Calculated properties

a free-standing rock-salt (Fm-3m) MgO(110) slab with 10 cation layers (2×2 lateral supercell (A = 50 Å²), top and bottom surfaces each carrying 2 HF) was studied in r2SCAN+rVV10 (remark: not checked against measurements; sensitive to the arrangement of H), where its vacuum-level difference ΔE_vac between the two sides (absolute value) equals 0.00 eV and its shift in bulk-based ionization potential from the bare-slab value (averaged over both surfaces) equals 1.29 eV.